r2SCAN run on hexagonal HfZr5Al3 intermetallic [P63/mcm, no. 193] finished: magnitude of e²qQ/h at the Al site = 2.31 MHz, max. NQR freq. (Al) = 0.665 MHz
r2SCAN run on orthorhombic Ta6NbRh intermetallic [Amm2, no. 38] finished: density of states at the Fermi energy including spin-orbit interaction = 0.72 per eV per atom, E_coh with spin-orbit coupling = 7.28 eV atom⁻¹
r2SCAN run on monoclinic Sr2VO3(PO4) [Cm, no. 8] finished: stiffness coefficient c44 = 39.5 GPa, stiffness coefficient c55 = 45.9 GPa, stiffness coefficient c66 = 21.7 GPa, stiffness coefficient c15 = -15.4 GPa, stiffness coefficient c25 = 25.3 GPa, stiffness coefficient c35 = 4.9 GPa
r2SCAN+rVV10 run on LaC [C2/m] finished: D(EF) = 0.52 per eV per atom
r2SCAN run on rhombohedral europium platinum hydride (EuPtH6) [R-3m, no. 166] finished: volume magnetization μ0M = 1.02 T, Fermi-level spin polarization = 100 %
r2SCAN run on hexagonal hafnium iron antimonide (Hf5FeSb3) [P-62m, no. 189] finished: magnitude of the Fe spin magnetic moment with spin-orbit coupling = 2.16 μB
r2SCAN run on tetragonal BaHg2Tl2 intermetallic [P42/mnm, no. 136] finished: interband ε2 at 3 eV = 12, interband ε2 at 5 eV = 2.9
r2SCAN run on La2PtGa2 [C2/m] finished: first-neighbor distance r(Ga–Ga) = 2.44 Å, shortest Pt–Ga distance = 2.58 Å, shortest La–Pt distance = 3.10 Å